First-principles data

Compound; Symmetry; Case; Theory; Remark; Result
Pt3Au2; -; slab cut parallel to the (0001) plane, slab thickness ca. 12 Å, Miller indices {111} referred to the underlying cubic lattice; HSEsol; -; work function 6.07 eV
Ba2OsInO6; Fm-3m, No. 225; -; r2SCAN+rVV10; not the ground state; largest spin moment on one atom 1.593 μB
SrNbNO2 (1 0 0) surface; I4cm, No. 108; film 5.5 angstroms in thickness; vdW-DF2; -; ionization potential 4.18 eV
PbCdSeTe; R3m; neutral Te-on-Pb antisite, 28-atom cell, from the pure elements; LDA; doubtful: it includes the strain energy of another functional's geometry; formation energy 2.35 eV
Mg2SiO4; I-42d; neutral Si interstitial, 56-atom cell, from the pure elements; PBEsol+D3(BJ); doubtful: it includes the strain energy of another functional's geometry; formation energy 5.02 eV
HfSnS3Se (1 1 0) surface; Imm2, No. 44; film 10.4 angstroms in thickness; HSE12s; doubtful: it includes the strain energy of another functional's geometry; surface energy 0.37 J/m2
D88 Zr5Si3; -; platinum atom occupying a silicon lattice site (Pt_{Si}), 1 in every 12 substituted; MACE-MPA-0 (machine-learned potential); -; substitution energy 0.38 eV
Ta6Al7 (10-11) surface; R-3m, No. 166; film 8.7 angstroms in thickness; EAM (force field); -; surface energy 1.50 J/m2